First-principles data

In4Al2N5P (Cm) (+3.6% biaxial strain in the (001) plane, other dimensions held) was studied in DFT-PBEsol, where its mean distance to the nearest neighbour equals 2.117 Å, its shortest distance from In to its first shell of neighbours equals 2.156 Å and its longest distance from In to its first shell of neighbours equals 2.471 Å.
Within DFT-PBEsol, KLaFeTaO6 (P4mm) (fixed KLaAlTaO6 cell) is found to have a mean distance to the nearest neighbour of 2.070 Å and a mean distance from the Fe site to its 6 nearest neighbours of 1.955 Å.
Within DFT-PBEsol, Hf2ZrTiO8 (Pm) (-3.6% uniaxial strain along [001], other dimensions held) is found to have a mean distance to the nearest neighbour of 2.005 Å, a shortest distance from Zr to its first shell of neighbours of 2.010 Å and a longest distance from Zr to its first shell of neighbours of 2.268 Å.
Within DFT (LDA), Hf2AuAl3 (R-3m) (under biaxial strain of +2.4% in the (11-20) plane, other dimensions fixed) is found to have a mean distance to the nearest neighbour of 2.774 Å, a shortest distance from Hf to its first shell of neighbours of 3.062 Å and a longest distance from Hf to its first shell of neighbours of 3.307 Å.
GeSi5C6 (P3m1) (ε = +3% along [11-20], all other strain components zero) was studied in DFT-PBEsol, where its mean distance to the nearest neighbour equals 1.900 Å, its shortest distance from C to its first shell of neighbours equals 1.891 Å and its longest distance from C to its first shell of neighbours equals 1.992 Å.
Within DFT-PBEsol, beta-MnO2 (P42/mnm) (under biaxial strain of -1.5% in the (001) plane, other dimensions fixed) is found to have a mean distance to the nearest neighbour of 1.849 Å, a shortest distance from Mn to its first shell of neighbours of 1.849 Å and a longest distance from Mn to its first shell of neighbours of 1.855 Å.
FeCo2Ga (Cmmm) (under biaxial strain of +3% in the (001) plane, other dimensions fixed) was studied in DFT-PBEsol, where its mean distance to the nearest neighbour equals 2.478 Å, its shortest distance from Fe to its first shell of neighbours equals 2.463 Å and its longest distance from Fe to its first shell of neighbours equals 2.505 Å.
YAl2P (P6222) (fixed LaAl2P cell) was studied in DFT-PBE, where its mean distance to the nearest neighbour equals 2.657 Å and its mean distance from the Y site to its 12 nearest neighbours equals 3.351 Å.
Y2In3N5 (R-3m) (fixed Y2Sc3N5 cell) was studied in DFT-PBEsol, where its mean distance to the nearest neighbour equals 2.311 Å and its mean distance from the In site to its 6 nearest neighbours equals 2.308 Å.
NiCu (C2/m) (ε = +2.4% along [010], all other strain components zero) was studied in DFT (LDA), where its mean distance to the nearest neighbour equals 2.424 Å, its shortest distance from Ni to its first shell of neighbours equals 2.423 Å and its longest distance from Ni to its first shell of neighbours equals 2.513 Å.
Within DFT-PBEsol, HfMoCo4 (F-43m) (fixed TiMoCo4 cell) is found to have a mean distance to the nearest neighbour of 2.447 Å and a mean distance from the Hf site to its 16 nearest neighbours of 2.745 Å.
V3Co3SnGeSi2 (Pm) (fixed Mo3Co3SnGeSi2 cell) was studied in DFT-PBEsol (remark: doubtful), where its mean distance to the nearest neighbour equals 2.336 Å and its mean distance from the V site to its first shell of neighbours equals 2.685 Å.
HgZn2Sn (F-43m) (fixed HgZn2Pb cell) was studied in DFT-PBEsol, where its mean distance to the nearest neighbour equals 3.025 Å and its mean distance from the Sn site to its 8 nearest neighbours equals 3.025 Å.
Within DFT-PBE, Al6AsP2Sb3 (Cm) (ε = +1.6% along [001], all other strain components zero) is found to have a mean distance to the nearest neighbour of 2.498 Å, a shortest distance from P to its first shell of neighbours of 2.417 Å and a longest distance from P to its first shell of neighbours of 2.490 Å.
Within DFT-PBE, a 2D sheet of HfSn3S7Se (fixed TiSn3S7Se cell) is found to have a mean distance to the nearest neighbour of 2.570 Å, a height between the outermost atoms of 3.159 Å and a mean distance from the Hf site to its 6 nearest neighbours of 2.596 Å.
IrCoSi2 (P21) (ε = +2.4% along [001], all other strain components zero) was studied in DFT-PBEsol, where its mean distance to the nearest neighbour equals 2.375 Å, its shortest distance from Ir to its first shell of neighbours equals 2.399 Å and its longest distance from Ir to its first shell of neighbours equals 2.889 Å.
A 2D sheet of Ga2SeS was studied in DFT-PBEsol, where its mean distance to the nearest neighbour equals 2.408 Å, its height between the outermost atoms equals 4.727 Å, its lattice constant a equals 3.671 Å and its mean distance from the Ga site to its 4 nearest neighbours equals 2.417 Å.
HfTiO4 (R-3m) (on the lattice of HfZrO4) was studied in DFT-PBE, where its mean distance to the nearest neighbour equals 2.182 Å and its mean distance from the Ti site to its 8 nearest neighbours equals 2.184 Å.
InGaS2 (R3m) (under biaxial strain of +2% in the (0001) plane, other dimensions fixed) was studied in PBE+D3(BJ), where its mean distance to the nearest neighbour equals 2.463 Å, its shortest distance from Ga to its first shell of neighbours equals 2.409 Å and its longest distance from Ga to its first shell of neighbours equals 2.635 Å.
Within DFT-PBE, InGa2Al3N6 (Cm) (+4.5% shear deformation between [010] and [100]) is found to have a mean distance to the nearest neighbour of 1.936 Å, a shortest distance from In to its first shell of neighbours of 2.100 Å and a longest distance from In to its first shell of neighbours of 2.152 Å.
InGaP2 (P3m1) (under biaxial strain of +2.4% in the (0001) plane, other dimensions fixed) was studied in DFT-PBEsol, where its mean distance to the nearest neighbour equals 2.438 Å, its shortest distance from P to its first shell of neighbours equals 2.378 Å and its longest distance from P to its first shell of neighbours equals 2.570 Å.
Within DFT-PBE, Al7As4Sb3 (R3m) (under biaxial strain of -4.5% in the (0001) plane, other dimensions fixed) is found to have a mean distance to the nearest neighbour of 2.476 Å, a shortest distance from Al to its first shell of neighbours of 2.437 Å and a longest distance from Al to its first shell of neighbours of 2.630 Å.
Sc3CoC4 (Immm) (under biaxial strain of +4.5% in the (001) plane, other dimensions fixed) was studied in DFT-PBEsol, where its mean distance to the nearest neighbour equals 1.890 Å, its shortest distance from Co to its first shell of neighbours equals 2.092 Å and its longest distance from Co to its first shell of neighbours equals 2.092 Å.
Within r2SCAN+D3(BJ), Mo3VSe8 (Pmm2) (+1.5% shear deformation between [001] and [010]) is found to have a mean distance to the nearest neighbour of 2.505 Å, a shortest distance from Se to its first shell of neighbours of 2.470 Å and a longest distance from Se to its first shell of neighbours of 2.529 Å.
cubic BaTiO3 (ε = +1% along [110], all other strain components zero) was studied in DFT-r2SCAN, where its mean distance to the nearest neighbour equals 2.167 Å, its shortest distance from Ti to its first shell of neighbours equals 1.997 Å and its longest distance from Ti to its first shell of neighbours equals 2.007 Å.
Within DFT-PBEsol, TiHf2NbO8 (Pmmm) (+2.4% biaxial strain in the (100) plane, other dimensions held) is found to have a mean distance to the nearest neighbour of 2.059 Å, a shortest distance from Hf to its first shell of neighbours of 2.054 Å and a longest distance from Hf to its first shell of neighbours of 2.114 Å.
RuCo2NiSi8 (R3m) (ε = -3% along [0001], all other strain components zero) was studied in DFT-PBE, where its mean distance to the nearest neighbour equals 2.289 Å, its shortest distance from Co to its first shell of neighbours equals 2.229 Å and its longest distance from Co to its first shell of neighbours equals 2.330 Å.
TiMoN2 (P3m1) (under biaxial strain of -3% in the (0001) plane, other dimensions fixed) was studied in DFT-PBE, where its mean distance to the nearest neighbour equals 2.109 Å, its shortest distance from Ti to its first shell of neighbours equals 2.088 Å and its longest distance from Ti to its first shell of neighbours equals 2.138 Å.
Within DFT-PBEsol, a 2D sheet of ZrTi2SnS8 (biaxially strained in plane by +1%) is found to have a mean distance to the nearest neighbour of 2.443 Å, a height between the outermost atoms of 3.213 Å, a shortest distance from Ti to its first shell of neighbours of 2.343 Å and a longest distance from Ti to its first shell of neighbours of 2.541 Å.
Within DFT-PBEsol, PtTi3SiGe3 (Pm) (fixed PtNi3SiGe3 cell) is found to have a mean distance to the nearest neighbour of 2.454 Å and a mean distance from the Ti site to its 10 nearest neighbours of 2.591 Å.
NiCu3 (Pmmm) (fixed PtCu3 cell) was studied in DFT-PBE, where its mean distance to the nearest neighbour equals 2.601 Å and its mean distance from the Ni site to its 12 nearest neighbours equals 2.626 Å.
A 2D sheet of VSn2PtS8 (biaxially strained in plane by -0.8%) was studied in DFT (LDA), where its mean distance to the nearest neighbour equals 2.367 Å, its height between the outermost atoms equals 2.971 Å, its shortest distance from Pt to its first shell of neighbours equals 2.348 Å and its longest distance from Pt to its first shell of neighbours equals 2.364 Å.